When LaFCl₂ (space group R3m, rhombohedral) (+1.5% strain along the [11̄00] axis, no transverse cell relaxation) is calculated with PBEsol+D3 (remark: doubtful: it relaxed to a cell whose proportions differ from the given one's by over 8%), the mean electron effective mass is 7.89 m_e.
We ran rVV10 on C6H8Cl4Hg2N2 (space group P-1) and found that its mean electron effective mass is 1.53 m_e.